DFT-LDA run on TiO2 in the rutile structure, (101) film strained 50% of the way to the lattice of RhO2, space group P21/c, the ideal rutile cell's axes (remark: the same calculation in r2SCAN+rVV10 missed its lab check; r2SCAN+rVV10 missed a lab check of how strain shifts anatase's soft mode; undoped rutile TiO2 comes out much too soft) finished: polar soft-mode frequency ω_SM along a = 129 cm-1, frequency of the soft mode polarized along b = 147 cm-1, soft TO mode frequency for E ∥ c = 129 cm-1, soft-mode fraction of the ionic dielectric constant along a = 0.71, soft-mode fraction of the ionic dielectric constant along b = 0.95, fractional soft-mode contribution to ε_ion along c = 0.38
HSE06 hybrid DFT run on a stack of amorphous SiO2 between Ru(0001) electrodes with 1.1 more O per nm², interface 2 (remark: one small model of the interface; run without spin; this method failed its lab check on electron barriers) finished: hole Schottky barrier height at the metal/oxide interface = 4.14 eV
rev-vdW-DF2//r2SCAN+rVV10 run on fluorinated (10-10)-oriented wurtzite ZnO, fluorine areal density 11.9×10¹⁴ cm⁻², reaction Zn* + F* + HBr(g) → ZnBr* + HF(g) at a top Zn atom (originally bonded to 4 F and 1 O), 1.34 nm² cell (remark: not checked against measurements; the surface is metastable, as it has a lower form) finished: reaction energy of the ligand's uptake = -0.72 eV
B2GP-PLYP-D3(BJ)//ωB97X-D3(BJ) run on the gas-phase dissociative ionization e⁻ + CO → C + O⁺ + 2 e⁻ (remark: not checked against measurements) finished: reaction threshold energy from thermochemistry at 0 K = 24.59 eV
r2SCAN meta-GGA run on amorphous In-Ga-Zn oxide (In:Ga:Zn = 2:2:1), In atom (bonded to 6 O; 2.63 Å from the defect) at interstitial H (charge +1; as a hydroxyl; nearest metals Ga at 2.3 Å, Ga at 2.3 Å, Zn at 2.4 Å, Zn at 2.5 Å and In at 2.6 Å) (remark: such values missed their lab check, which had only other elements; a learned potential made the glass; includes a lasting rearrangement of the glass) finished: quadrupole coupling constant C_Q of ¹¹⁵In = 343 MHz, η (EFG) = 0.20
TASK on r2SCAN+rVV10 geometries run on ferroelectric Pca2_1 Hf0.5Zr0.5O2(001) film sandwiched between W(110) electrodes under short-circuit conditions, 8 cation planes thick, ordered alloy, bcc W strained to fit the film, abrupt single-domain model, polarization counted from cubic fluorite, with 1/6 O added for each outermost cation at its top interface (remark: not checked against measurements; such voltages were far off in lab checks, mostly with the wrong sign) finished: built-in potential V_bi (n-type Schottky barrier at the top electrode minus that at the bottom, at D = 0) = 0.00 V
rev-vdW-DF2//r2SCAN+rVV10 run on AlN(0001) with 75% of the surface Al atoms bearing NH2 and 25% bearing NH3, bis(ethylbenzene)molybdenum adsorbed, 1.00 nm² cell (remark: not checked against measurements; a structure isn't fully relaxed; the polar slab has an unscreened field) finished: molecular adsorption energy (negative if bound) = -0.80 eV
scalar-relativistic Hartree-Fock run on N–Cd pair (neutral atoms, isolated), lowest electronic state found, relative to the separate atoms (remark: not checked against measurements) finished: pair interaction energy at an interatomic distance of 1.6 Å = 5.284 eV, pair interaction energy at an interatomic distance of 1.8 Å = 2.304 eV, pair interaction energy at an interatomic distance of 2 Å = 1.168 eV, pair interaction energy at an interatomic distance of 2.2 Å = 0.742 eV
ωB97M-V without VV10//ωB97X-D3(BJ) run on gaseous SbMe2, name: dimethylantimony finished: molecular dipole moment = 0.74 D
r2SCAN-D4/SMD//B3LYP-D4 run on the aqueous cleavage of the In-O bond of In(OH)2(H2O)-OZn(OH)(H2O)2 (a cluster model of an oxide of In, Ga, Zn or Sn, such as IGZO or ITO) by oxalic acid, 3 further explicit waters, etchant at 1 mol/L, a path on which the metal first binds the new group (remark: this method missed its lab check; the change with temperature is unreliable; the metal has fewer neighbors than in many solids, so may react far more easily than its film; the metal may hold too few waters; ωB97M-V's barriers on metals are below measured ones; forms with a further bridge, which can be much lower, were left out) finished: base-10 logarithm of the per-bond Eyring rate in s⁻¹ at 80 °C and an etchant concentration of 1 mol L⁻¹ = 6.9
PBEsol on r2SCAN+rVV10 geometries run on rutile-structured TiO2 with 2 aluminum substituted for titanium and 1 missing oxygen atom per 8 formula units, lowest arrangement found, (101) film at -2% biaxial strain, space group P1, the ideal rutile cell's axes (remark: not checked against measurements) finished: mean O Born charge Z* parallel to a = -2.61 e, mean Born effective charge Z*_bb of O = -2.58 e, average dynamical effective charge of oxygen in the c direction = -3.02 e
HSE06-D3(BJ)//r2SCAN+rVV10 run on Ge(111):Cl (1 Cl per top Ge), etch step (*Ge)3GeCl + HF(g) → (*Ge)3GeF + HCl(g) (HF replacing Cl), 1.25 nm² cell (remark: not checked against measurements) finished: energy of adsorption before reaction (negative = favourable) = -0.13 eV, ΣE(isolated products) − ΣE(isolated reactants) = 0.49 eV, energy of the adsorbed products relative to the separated reactants = 0.25 eV, E_des of the gaseous product = 0.24 eV
one-shot HSE06 on r2SCAN+rVV10 orbitals and geometries run on free-standing (011) slab of nonpolar orthorhombic (Pbcn) HfO2 with 3 cation layers, indexed on a 4.9 × 5.7 × 5.2 Å cell, bare (remark: not checked against measurements) finished: E_rel of the parent crystal (reference: bulk monoclinic P21/c) = 65.4 meV per cation
RPBE at r2SCAN's lattice run on monoclinic ZrO2 in #14, Si_Zr-Ti_Zr associate, charge 0, C1 symmetry, local vibrational mode: the 3rd highest of 3 (remark: its lab check passed, but had no case like this; the structure may be metastable in r2SCAN; may lie within the host's longitudinal optical band) finished: harmonic frequency ω = 816 cm-1
transition-state theory on r2SCAN+rVV10 run on bare Ru(0001), bis(ethylcyclopentadienyl)ruthenium adsorbed, 1.01 nm² cell (remark: crowded by its periodic images; the adsorbed molecule has a nearly broken bond) finished: Arrhenius activation energy of molecular desorption at 250 °C = 2.73 eV, log10 of the frequency factor for molecular desorption in s⁻¹ at 250 °C = 18.4, lg(k_des/s⁻¹), molecular desorption, T = 150 °C = -14.2, lg(k_des/s⁻¹), molecular desorption, T = 250 °C = -7.9, lg(k_des/s⁻¹), molecular desorption, T = 350 °C = -3.7, lg(k_des/s⁻¹), molecular desorption, T = 450 °C = -0.7
harmonic transition-state theory on r2SCAN+rVV10//rev-vdW-DF2 run on MoO2Cl2 + B → MoO2Cl + BCl reaction with all species adsorbed on Mo(110) (remark: the same calculation in rev-vdW-DF2 missed its lab check on barriers) finished: log10 of the forward rate constant in s⁻¹ at 200 °C, per site at unit coverages = 2.4, log10 of the forward rate constant in s⁻¹ at 300 °C, per site at unit coverages = 4.2, log10 of the forward rate constant in s⁻¹ at 400 °C, per site at unit coverages = 5.5, log10 of the reverse rate constant in s⁻¹ at 300 °C, per site at unit coverages = 7.2